DFT results

crystal	space group	case	theory	energy relative to the unstrained cell [meV/atom]	mean in-plane stress, positive in tension [GPa]
Ti₄O₅	I4/m, tetragonal	-2% biaxial strain in the (001) plane	DFT (PBEsol)	13.16	-11.26